crystal & symmetry & case & experimental value & functional & remark & m_e* [m0] \\
\hline
vacancy-ordered double perovskite Rb2SeBr6 & Fm-3m & [111] axis strained uniaxially by +1.2% & - & TASK & doubtful & 0.58 \\
AlB4N5 & I-4m2 & biaxially strained by -1.5% in the (100) plane & - & DFT-r2SCAN & - & 0.50 \\
CsLi2Br3 & P-4m2 & - & - & DFT-PBEsol & - & 0.35 \\
Sc2GeO5 & C2/c & [010] axis strained uniaxially by +1% & - & DFT-PBEsol & - & 0.79 \\
magnesium metagermanate (MgGeO3) & P21/m & [010] axis strained uniaxially by -3% & - & LMBJ & - & 0.53 \\
cubic silicon nitride & - & uniaxial [110] strain of +1.6%, laterally clamped & Si3N4 (amorphous): electron mass 0.5 m_e (film, approximate value) & DFT-r2SCAN & - & 0.38 \\
C17H22B10 & P-1 & at 0.5 GPa & - & r2SCAN+D3(BJ) & doubtful & 4.59 \\
Ag2MgC2O6 & R-3 & - & - & DFT-r2SCAN & - & 0.59 \\
T1-phase NaNbO3 & Cmcm & - & - & DFT-PBEsol & doubtful & 0.45 \\
C14H6Br2O2 & P-1 & at 6 GPa & - & rVV10 & doubtful & 1.75 \\
Mg3Ga2O6 & R3m & - & - & LMBJ & - & 0.42 \\
LiLuRhSb & F-43m & - & - & DFT (LDA) & - & 3.67 \\
CB4Cl6O & R3m & at 0.5 GPa & - & MS-B86bl & - & 2.54 \\
C7H7ClO4 & P-1 & biaxially strained by +4.5% in the (010) plane & - & r2SCAN+D3(BJ) & doubtful & 7.21 \\
LiCa2AgCl6 & R3 & biaxially strained by +1% in the (0001) plane & - & DFT-r2SCAN & - & 0.52 \\
Al8AsP3Sb4 & C2 & - & - & DFT-PBEsol & doubtful & 0.32 \\
Ca2LaBiO6 & C2/m & - & - & DFT-PBEsol & - & 0.55 \\
Li2CdTe2 & P21/m & at 0.5 GPa & - & r2SCAN+rVV10 & - & 0.33 \\
SrCu6F8 & R-3 & +2.25% biaxial strain in the (0001) plane, other dimensions held & - & DFT-r2SCAN & - & 1.05 \\
MnGeBr4 & C2/m & - & - & r2SCAN+rVV10 & doubtful & 1.64 \\
calcium pyrotantalate (Ca2Ta2O7) & Fd-3m & [110] axis strained uniaxially by +1% & - & MVS & - & 0.73 \\
AuAsF4 & Pmn21 & lattice fixed to that of AgAsF4 & - & DFT-PBEsol & - & 0.82 \\
barium orthovanadate (Ba3V2O8) & R-3m & - & - & TASK & - & 2.68 \\
Rb3TcO4 & I-42m & [100] axis strained uniaxially by -1% & - & DFT-HSE06 & - & 1.45 \\
BaTiS4 & C2/c & biaxially strained by -2% in the (100) plane & - & DFT-PBEsol & doubtful & 2.18 \\
C14H12N2O4 & P-1 & under 1.5 GPa pressure & - & r2SCAN+D3(BJ) & doubtful: two programs disagree under rVV10 & 2.49 \\
C4H6I2N2Zn & Cmcm & at 8 GPa & - & r2SCAN+D3(BJ) & doubtful: two programs disagree under rVV10 & 1.11 \\
WSe2 & P-6m2 & +3.6% shear strain between [11-20] and [1-100] & - & rev-vdW-DF2 & doubtful & 0.52 \\
C5H4N2O3S2 & P-1 & under biaxial strain of -3.6% in the (001) plane, other dimensions fixed & - & rVV10 & - & 2.26 \\
IrSbS & P21/c & - & - & DFT-r2SCAN & - & 0.68 \\
AuAlGeSe4 & I-4 & - & - & DFT-HSE06 & - & 0.17 \\
Li2GeCl4 & I4/mmm & - & - & BEEF-vdW & - & 0.31 \\